| crystal | space group | case | theory | remark | result | experiment |
|---|---|---|---|---|---|---|
| hawleyite (CdS) | - | under uniaxial strain of +1.5% in the [001] direction | PBEsol | doubtful | average ε_∞ 6.490; n_avg (long-wavelength limit, mean over directions) 2.547 | unstrained CdS (hawleyite, F-43m): refractive index 2.5 (at 589 nm); unstrained CdS (zincblende, F-43m): electronic permittivity 5.27 |
| RuCoAl2 | Fm-3m | -0.8% uniaxial strain along [111] | PET-OMat-S (machine-learned potential) | - | strain energy E_s 0.767 meV/atom; uniaxial tensile stress (negative in compression) -2.452 GPa | - |
| trigonal Mn2CaSe3 | P-3m1 | - | PET-OMat-S (machine-learned potential) | not the ground state | single-crystal elastic constant C44 30.99 GPa; VRH Poisson's ratio 0.280; aggregate compressional wave velocity V_P 4.559 km/s; S-wave velocity of the polycrystalline material 2.518 km/s; Debye temperature derived from elastic moduli 296.7 K | - |
| monoclinic Pb7Se6Te | C2/m | - | PET-OMat-S (machine-learned potential) | - | volume 30.8 Å³ per atom | - |
| rhombohedral YLa5O9 | R3 | - | MACE-MPA-0 (machine-learned potential) | without LO-TO splitting | highest optical phonon frequency at Γ 488 cm⁻¹ | - |
| t-HfO2 | - | ε_biax = +4.5% in the (001) plane, all other strains zero | AM05 | - | calculated smallest direct gap 3.931 eV | unstrained HfO2 (phase not stated): smallest direct gap 5.9 eV |
| β-Cu2As2O7 | - | - | PBEsol | not the ground state | mean bond length between the Cu site and its 6 nearest neighbours 2.194 Å | - |
| orthorhombic PtIrGe2 | Pmn2_1 | under an applied pressure of 6 GPa | LDA | - | mean density of states in a window of roughly ±0.2 eV centred on E_F 0.149 states/eV per atom | - |
| CsCl-type AuMn | - | +1.5% biaxial strain parallel to (111) | AM05 | - | mean density of states in a window of roughly ±0.4 eV centred on E_F 0.586 states/eV per atom | - |
| tetragonal ordered InP0.5As0.5 | P-4m2 | - | PET-OMAD-S (machine-learned potential) | - | energy relative to the ordered R3m structure -1.634 meV/atom | - |
| SnPbGe2Si16 | Pm | +3% biaxial strain in the (001) plane | GFN1-xTB (tight binding) | - | volume 24.5 Å³ per atom | - |
| orthorhombic SnIn3Cu2Au2 | Pmm2 | - | r2SCAN | - | mean density of states in a window of roughly ±0.2 eV centred on E_F 0.305 states/eV per atom | - |